Calculated properties

Calculations on CdMg4O5 [C2/m] with G0W0@r²SCAN yield a lowest direct QP gap from one-shot GW starting from r2SCAN of 5.92 eV and an offset of the smallest direct gap above the band gap in G0W0 starting from r2SCAN of 0.51 eV.
Calculations on SnAl2O5 [Pnnm] with G0W0@r²SCAN yield a lowest direct QP gap from one-shot GW starting from r2SCAN of 5.56 eV and an offset of the smallest direct gap above the band gap in G0W0 starting from r2SCAN of 0.00 eV.
Calculations on Mg4HgO5 [C2/m] with G0W0@r²SCAN yield a lowest direct QP gap from one-shot GW starting from r2SCAN of 4.21 eV and an offset of the smallest direct gap above the band gap in G0W0 starting from r2SCAN of 0.65 eV.
With G0W0@r²SCAN, we obtain for In2CaCl4 [Pbam] a lowest direct QP gap from one-shot GW starting from r2SCAN of 4.22 eV and an offset of the smallest direct gap above the band gap in G0W0 starting from r2SCAN of 0.00 eV.
Calculations on gallia [Cc] with G0W0@r²SCAN yield a lowest direct QP gap from one-shot GW starting from r2SCAN of 4.90 eV and an offset of the smallest direct gap above the band gap in G0W0 starting from r2SCAN of 0.00 eV. As measured, Ga2O3 (β, C2/m) has a smallest direct gap of 4.9 eV (ARPES).
With G0W0@r²SCAN, we obtain for K2PbCl4 [Pbam] a lowest direct QP gap from one-shot GW starting from r2SCAN of 6.26 eV and an offset of the smallest direct gap above the band gap in G0W0 starting from r2SCAN of 0.44 eV.
With G0W0@r²SCAN, we obtain for indium oxide fluoride [Fddd] a lowest direct QP gap from one-shot GW starting from r2SCAN of 3.73 eV and an offset of the smallest direct gap above the band gap in G0W0 starting from r2SCAN of 0.00 eV.
Calculations on AuLaO2 [P6_3/mmc] (start: r²SCAN) with G0W0@r²SCAN yield a lowest direct QP gap from one-shot GW starting from r2SCAN of 4.20 eV and an offset of the smallest direct gap above the band gap in G0W0 starting from r2SCAN of 0.09 eV.
With G0W0@r²SCAN, we obtain for Bi2S3O10 [C2/c] a lowest direct QP gap from one-shot GW starting from r2SCAN of 6.06 eV and an offset of the smallest direct gap above the band gap in G0W0 starting from r2SCAN of 0.10 eV.
Calculations on tetragonal diruthenium trisilicide with G0W0@r²SCAN yield a lowest direct QP gap from one-shot GW starting from r2SCAN of 0.78 eV and an offset of the smallest direct gap above the band gap in G0W0 starting from r2SCAN of 0.00 eV. Experimentally, it has a band gap of 0.44 eV (tetragonal, high-temperature phase, above 1200 K, high-temperature resistivity).